Computed values

r²SCAN run on Co2Gd2Ge3Si3 in C2, No. 5 finished: energy of mixing from GdCoSi3 and GdCoGe3 in the I4mm structure = 24.34 meV/atom, Poisson's ratio (Hill average) = 0.264, longitudinal speed of sound in a polycrystal = 5.288 km/s, transverse speed of sound in a polycrystal = 2.995 km/s, elastic Debye temperature = 388.5 K